Simulation summary

hybrid DFT (HSE06) run on ordered CdS₀.₇₅Se₀.₂₅ (I4/mmm) finished: computed smallest direct gap = 1.754 eV
optB86b-vdW run on Be1 Cd2 O3 (Imm2) finished: computed smallest direct gap = 0.487 eV
DD-PBE0+SOC run on Al1 O3 Si1 (P3̄1m) finished: computed smallest direct gap = 8.818 eV
GW (G0W0@PBEsol) run on Pb1 Se3 Te2 Zn4 (Cm) finished: computed smallest direct gap = 2.286 eV